Compound & System & Theory & Remark & Core-level Rh 3d5/2 binding energy (from the Fermi level, calibrated to one measured line) [eV] & Core-level Rh 3d5/2 binding-energy shift (relative to the substrate's own line) [eV] \\
\hline
Rh(111) (clean surface) & surface Rh atom (bonded to 9 Rh, and to C of the adsorbate; 0.1 Å above the adsorbate-free surface's top heavy atom) beside the adsorbed product of the step OMe* → O* + CH3* (earlier: OMe is adsorbed alone), adsorbed at a surface density of 1.01 × 10¹⁴ per cm² & RPBE ΔSCF on r2SCAN+rVV10 geometries & the product may have lower forms & 307.08 & -0.14 \\